DFT results

an O vacancy with added H and F near the interface of amorphous Al2O3 on amorphous InGaZnO4, 2.4 Å into the amorphous InGaZnO4 from interface 1 by HISS (remark: one site in one model; a nearby site is lower; a lower state of another sort isn't counted; a lower structure may be missing; not checked against measurements) => binding energy (positive if bound) relative to a free H atom and a free F atom (charge +2 before and after) 8.88 eV, binding energy (positive if bound) relative to a free H atom and a free F atom (Fermi level at the VBM of amorphous InGaZnO4) 8.88 eV, binding energy (positive if bound) relative to a free H atom and a free F atom (Fermi level at mid-gap of amorphous InGaZnO4) 8.88 eV
Si(100)-(2×1), with one Br on each dimer atom, etch step (*Si)2SiBr2 + Br(g) → (*Si)SiBr3 + *Si• (Br• breaking the Si-Si back bond; once the site has reacted with 1 Br2), 1.18 nm² cell by r2SCAN+rVV10 (remark: this method missed its lab check on barriers; a barrierless path may exist; a lower path may exist; includes the strain of a crowded layer; one ligand starts as a bridge to another atom; other bonds change too; semilocal DFT tends to lower or remove radicals' barriers; the saddle covers only part of the step) => Ea,rev 0.84 eV